Calculated properties

Calculations on an isolated Sb impurity in Ti3C in Immm, #71 with r2SCAN yield an enthalpy of dissolution per Sb atom of 1.32 eV, a solution energy of Sb at the solubility limit of 3.10 eV and a Sb impurity relaxation volume Ω_rel of 0.7 Å³. Calculations on an isolated Sb impurity in TiGe in Pnma, #62 with r2SCAN yield an enthalpy of dissolution per Sb atom of 1.25 eV, a solution energy of Sb at the solubility limit of 1.25 eV, a Sb impurity relaxation volume Ω_rel of 9.0 Å³ and a ΔH_sol(saturation) − ΔH_sol(elemental reference) of 0.00 eV. Calculations on a dilute Sb solute in MnCo4Ge6 in I-42m with r2SCAN yield an enthalpy of dissolution per Sb atom of 0.69 eV, a solution energy of Sb at the solubility limit of 0.82 eV and a Sb impurity relaxation volume Ω_rel of 7.2 Å³. Calculations on a dilute Sb solute in HfTiC in C2/m with r2SCAN yield an enthalpy of dissolution per Sb atom of 2.43 eV, a solution energy of Sb at the solubility limit of 4.24 eV and a Sb impurity relaxation volume Ω_rel of 19.6 Å³. Calculations on an isolated Sb impurity in Zr8C3N4 in C2/m, #12 with r2SCAN yield an enthalpy of dissolution per Sb atom of 4.42 eV, a solution energy of Sb at the solubility limit of 6.10 eV and a Sb impurity relaxation volume Ω_rel of 24.2 Å³. With r2SCAN, we obtain for an isolated Sb impurity in Hf6N5 in C2/m, #12 an enthalpy of dissolution per Sb atom of 4.79 eV, a solution energy of Sb at the solubility limit of 5.67 eV and a Sb impurity relaxation volume Ω_rel of 13.6 Å³. With PBEsol, we obtain for a dilute Sb solute in NbB3 in C2/c an enthalpy of dissolution per Sb atom of 4.54 eV, a solution energy of Sb at the solubility limit of 4.54 eV and a Sb impurity relaxation volume Ω_rel of 7.3 Å³. Calculations on an isolated Sb impurity in Co28Al in I-43m, #217 with r2SCAN yield an enthalpy of dissolution per Sb atom of 0.68 eV, a solution energy of Sb at the solubility limit of 0.87 eV and a Sb impurity relaxation volume Ω_rel of 6.3 Å³. Calculations on an isolated Sb impurity in Zr2TiC3 in P-3m1, #164 with r2SCAN yield an enthalpy of dissolution per Sb atom of 3.37 eV, a solution energy of Sb at the solubility limit of 4.01 eV and a Sb impurity relaxation volume Ω_rel of 20.9 Å³. With r2SCAN, we obtain for an isolated Sb impurity in Rh7Ir3 in C2/m, #12 an enthalpy of dissolution per Sb atom of -0.65 eV, a solution energy of Sb at the solubility limit of 0.47 eV and a Sb impurity relaxation volume Ω_rel of 4.9 Å³. Calculations on an isolated Sb impurity in pentaniobium trisilicide in I4/mcm, #140 with r2SCAN yield an enthalpy of dissolution per Sb atom of -0.88 eV, a solution energy of Sb at the solubility limit of 0.14 eV and a Sb impurity relaxation volume Ω_rel of 8.1 Å³. Calculations on an isolated Sb impurity in Nb5N6 in P6_3/mcm, #193 with r2SCAN yield an enthalpy of dissolution per Sb atom of 3.85 eV, a solution energy of Sb at the solubility limit of 3.85 eV and a Sb impurity relaxation volume Ω_rel of 5.1 Å³.